First-principles data

AlB2-type HfB<sub>2</sub> was studied in HISS, where its DOS within ~0.2 eV of E<sub>F</sub> equals 0.075 states/eV per atom.